{"formula": "Al2O3 on SiO2 (both amorphous)", "case": "Al atom (bonded to 1 H at 1.69 Å and 4 O at 1.82 to 1.92 Å; bonded to the added H; 0.3 Å into the amorphous Al2O3 from the interface) at an O vacancy with added 2 H (charge +2; 1.8 Å into the amorphous Al2O3 from the interface) in a stack", "xc": "HSE06", "remark": "one small model of the interface; includes a wider rearrangement of the stack", "intrinsic-atomic-orbital (IAO) charge of Al (ground state) [e]": 1.22}